{"compound": "La6As2P3Se", "space_group": "P-1, #2", "system": "Sn(As) center, on 1 of 6 sublattice sites", "method": "PBEsol", "substitution energy [eV]": 2.17}